tetragonal AgAu4Mg2 in I4/mmm was studied in DFT-PBEsol, where its lowest optical phonon at the zone centre (negative if imaginary) equals 47.82 cm⁻¹, its resistivity from phonons at 300 K (in the basal plane) equals 6.195 μΩ cm, its resistivity from phonons at 300 K (along c) equals 8.401 μΩ cm, its electron-phonon coupling constant λ equals 0.234 and its electrons' mean free path at 300 K equals 21.96 nm.

Hf3S2Se3Te in P3m1 was studied in rVV10, where its density of states within about 0.2 eV of the Fermi level equals 0.209 states/eV per atom.

Within vdW-DF3-opt1, trigonal MoN6Ti5 in P-3m1 is found to have a density of states within about 0.4 eV of the Fermi level of 0.473 states/eV per atom.

monoclinic MoTe6V2 in C2/m (ε_[010] = -0.75%, uniaxial) was studied in rVV10, where its energy relative to the unstrained cell equals 0.474 meV/atom and its uniaxial stress, positive in tension equals -0.705 GPa.

trigonal Cd2HgTe6Zn3 in P3m1 was studied in HISS+SOC, where its bulk modulus equals 47 GPa.

Within DFT (r2SCAN), Rb4HCl2Br in P2/m is found to have a volume of 36.1 Å³ per atom.

monoclinic Cs4H4S2SeTe in Cm was studied in DFT (r2SCAN), where its volume equals 34.6 Å³ per atom.

Sr2Ir2SnSi in P4mm was studied in mBEEF (remark: doubtful: it relaxed to a cell whose proportions differ from the given one's by over 8%), where its volume equals 25.7 Å³ per atom.

Within hybrid DFT (HSE06), tetragonal ClCoCs2F5 in I4mm is found to have a largest spin moment on one atom of 0.987 μB.

Within hybrid DFT (HSE06), tetragonal Au4La in I4/mmm is found to have a formation energy of -0.58 eV per atom.

InAl4P3N2 in R3m was studied in PET-OMAD-S (machine-learned potential) (remark: without LO-TO splitting), where its highest zone-center phonon equals 649 cm⁻¹.

Within DFT-PBEsol, RbIF2 in C2/m is found to have a static dielectric constant of 5.6.

monoclinic Ag5Ge in C2/m was studied in hybrid DFT (HSE06), where its density of states within about 0.2 eV of the Fermi level equals 0.250 states/eV per atom.

Within DFT (r2SCAN), trigonal At3CsRb2 in P-3m1 (remark: without LO-TO splitting) is found to have a highest zone-center phonon of 81 cm⁻¹.

Within SevenNet-0 (machine-learned potential), Ti2Pt2Ni2InAl in P-4m2 (+1% uniaxial strain along [001]) (remark: without LO-TO splitting) is found to have a highest zone-center phonon of 286 cm⁻¹.

Within r²SCAN+D3(BJ), monoclinic In2S3Sb2Se2Te in Pm (remark: doubtful: the cell and its end members may not have kept one structure) is found to have an energy of mixing from InSbS2Se and InSbTe2Se in the P21/m structure of 42.77 meV/atom.

monoclinic Cu2HgSSe2SnTe in Cm was studied in PBEsol+D3(BJ), where its calculated band gap equals 0.00 eV.

Pd3Co2CuIn6 in R-3 was studied in DFT (LDA) (remark: doubtful: it includes the strain energy of another functional's geometry), where its formation energy equals -0.11 eV per atom.

Within r²SCAN+D3(BJ)-ATM, rhombohedral Cl6CsNa2Y in R3 is found to have a formation energy of -2.41 eV per atom.

Within hybrid DFT (HSE06), monoclinic Ag2In2STe3 in C2 (pressurized to 1.5 GPa) (remark: without LO-TO splitting) is found to have a highest zone-center phonon of 302 cm⁻¹.

SrFeOsO6 in P312 was studied in DFT (r2SCAN), where its formation energy equals -1.72 eV per atom.

trigonal C2SiZr in P3m1 (pressurized to 5 GPa) was studied in DFT-PBEsol, where its lowest optical phonon at the zone centre (negative if imaginary) equals 163.7 cm⁻¹, its mean lattice thermal conductivity at 300 K equals 37.13 W/(m K), its lattice thermal conductivity across the c axis at 300 K equals 46.00 W/(m K), its lattice thermal conductivity along the c axis at 300 K equals 19.39 W/(m K) and its mean lattice thermal conductivity at 300 K with a single isotope of each element equals 39.11 W/(m K).

Within hybrid DFT (HSE06), rhombohedral Ca2Pt3Rh in R-3m is found to have a lowest optical phonon at the zone centre (negative if imaginary) of 76.53 cm⁻¹.

KNa2P in Fm-3m was studied in PBEsol+D3(BJ), where its electron effective mass equals 0.14 electron masses.